First-principles data

Task: estimate the PBE+D3(BJ) result for BiSbSe3 (P2/m).
Answer: energy per atom referenced to the R3m-ordered phase with 33% unlike pairs -2.866 meV per atom